DFT results

When a Hf3Si2/Si(111) stack, with P segregated at the interface is calculated with DFT (r2SCAN), the interfacial energy per unit area (γ_int) is 0.71 J m-2.